Computed values

- In2GaAlN4 [Imm2], +1% biaxial strain parallel to (001): DFT-HSE06 lattice constant a 3.441 Å, lattice constant b 9.332 Å, lattice constant c 6.651 Å, density 5.947 g/cm³, mean distance to the nearest neighbour 1.970 Å, shortest distance from Al to its first shell of neighbours 1.931 Å
- Fe4PdAl5 [P4/mmm]: DFT-PBEsol lattice constant a 2.884 Å, lattice constant c 14.40 Å, density 6.442 g/cm³, mean distance to the nearest neighbour 2.471 Å
- Hf4ZrTiN4O6 [Cm], at 2 gigapascals: DFT-r2SCAN lattice constant a 10.34 Å, lattice constant b 3.975 Å, lattice constant c 10.43 Å, density 7.788 g/cm³, mean distance to the nearest neighbour 2.046 Å, shortest distance from N to its first shell of neighbours 2.022 Å
- Ni3S2 [Cmcm]: DFT-r2SCAN lattice constant a 3.205 Å, lattice constant b 11.06 Å, lattice constant c 6.780 Å, density 6.637 g/cm³, mean distance to the nearest neighbour 2.280 Å [experiment: Ni3S2 (heazlewoodite, R32): density = 5.87 g/cm³ (calculated from X-ray cell)]
- Ga4BN4As [R3m]: r²SCAN+rVV10 lattice constant a 3.012 Å, lattice constant c 47.94 Å, density 5.562 g/cm³, mean distance to the nearest neighbour 1.869 Å, shortest distance from B to its first shell of neighbours 1.500 Å, longest distance from B to its first shell of neighbours 1.500 Å
- Ni2Cu4Al9 [P-3m1], at 20 gigapascals: DFT-r2SCAN lattice constant a 3.918 Å, lattice constant c 14.14 Å, density 5.427 g/cm³, mean distance to the nearest neighbour 2.331 Å, shortest distance from Ni to its first shell of neighbours 2.317 Å, longest distance from Ni to its first shell of neighbours 2.649 Å
- Au4AgCuAl2 [R-3m]: DFT-PBEsol lattice constant a 4.443 Å, lattice constant c 21.91 Å, density 13.48 g/cm³, mean distance to the nearest neighbour 2.653 Å
- TaWN2 [P-6m2]: DFT-PBEsol lattice constant a 2.887 Å, lattice constant c 5.743 Å, density 15.74 g/cm³, mean distance to the nearest neighbour 2.194 Å, shortest distance from N to its first shell of neighbours 2.188 Å, longest distance from N to its first shell of neighbours 2.212 Å
- Sr4In2Zn6Sn3Ge5 [Fmm2], +1.5% biaxial strain parallel to (001): DFT-r2SCAN lattice constant a 9.302 Å, lattice constant b 9.411 Å, lattice constant c 21.59 Å, density 5.945 g/cm³, mean distance to the nearest neighbour 2.792 Å, shortest distance from Zn to its first shell of neighbours 2.465 Å
- Ti6RhCu [I4/mmm]: DFT-r2SCAN lattice constant a 4.286 Å, lattice constant c 13.72 Å, density 5.976 g/cm³, mean distance to the nearest neighbour 2.708 Å
- CdSnSTe [Cm], at 1.5 GPa: DFT-PBEsol lattice constant a 14.08 Å, lattice constant b 8.240 Å, lattice constant c 8.174 Å, density 6.642 g/cm³, mean distance to the nearest neighbour 2.810 Å, shortest distance from S to its first shell of neighbours 2.686 Å
- W5Mo7 [P2/m], +1% biaxial strain parallel to (001): DFT-r2SCAN lattice constant a 5.527 Å, lattice constant b 4.523 Å, lattice constant c 7.677 Å, density 13.76 g/cm³, mean distance to the nearest neighbour 2.717 Å, shortest distance from Mo to its first shell of neighbours 2.716 Å